Calculated properties

| Crystal | System | Method | Remark | Vertical ionization energy [eV] | Adiabatic ionization energy [eV] | Vertical electron affinity [eV] | Anion vertical detachment energy [eV] |
|---|---|---|---|---|---|---|---|
| gaseous IrH(PF3) | name: hydrido(trifluorophosphine)iridium | r2SCAN-D4//ωB97X-D3(BJ) | not checked against measurements | 8.16 | 7.95 | 1.16 | 2.97 |